Computed values

r²SCAN gives a neutral missing arsenic atom (v$_{As}$) in EuCuAs in #194 (24-atom cell, μ$_{i}$ = μ$_{i}$(pure element)) (remark: doubtful: it includes the strain energy of another functional's geometry) an E$_{f}$ of 3.92 eV.
PBE predicts that a neutral missing barium atom (v$_{Ba}$) in Ba$_{2}$CuO$_{2}$Se in #123 (24-atom cell, μ$_{i}$ = μ$_{i}$(pure element)) has an E$_{f}$ of 6.10 eV.